Nd2Ti2O5S2 (space group I4/mmm) | r2SCAN + spin-orbit coupling (remark: The undoped crystal's own electrons and holes change the coefficient by 10 μV/K or more up to 10¹⁸ per cm³ at 900 K, and the second set's often at heavier doping and lower temperature too. Those values hang on the gap, and on giving electrons and holes the same relaxation time. r2SCAN usually makes a gap too narrow. In the DFT code and without spin-orbit coupling, HSE06 gives these bands a gap of 2.02 eV) | undoped electrical conductivity over relaxation time at 600 K: 0.00016 ×10¹⁸ per Ω m s | undoped electrical conductivity over relaxation time at 900 K: 0.0095 ×10¹⁸ per Ω m s
Cu2ZnSnTeSe3 (space group #8) | r2SCAN + spin-orbit coupling (remark: The undoped crystal's own electrons and holes change the coefficient by 10 μV/K or more up to 10¹⁹ per cm³ at 300 K, up to 10²⁰ at 600 K and up to 10²⁰ at 900 K, and the second set's often at heavier doping and lower temperature too. Those values, of which some even have their sign reversed, hang on the overlap, and on giving electrons and holes the same relaxation time. r2SCAN can close a real gap. HSE06 gives these bands a gap of 0.48 eV) | lowest principal conductivity over scattering time at 300 K without doping: 0.72 ×10¹⁸ per Ω m s | lowest principal conductivity over scattering time at 600 K without doping: 2.2 ×10¹⁸ per Ω m s | lowest principal conductivity over scattering time at 900 K without doping: 4.4 ×10¹⁸ per Ω m s
Bi3NbO7 (space group #20), holes in the valence band | r2SCAN + spin-orbit coupling | thermopower S with 1e+18 carriers/cm³ at 300 K: 694 uV/K | thermopower S with 1e+19 carriers/cm³ at 300 K: 496 uV/K | thermopower S with 1e+20 carriers/cm³ at 300 K: 302 uV/K | thermopower S with 1e+21 carriers/cm³ at 300 K: 123 uV/K
Mg30MnFeO32 (space group #47), T = 300 K | r2SCAN+U | phonon thermal conductivity along the a axis: 28 W/(m K) | κL along b: 27 W/(m K) | phonon thermal conductivity parallel to c: 26 W/(m K)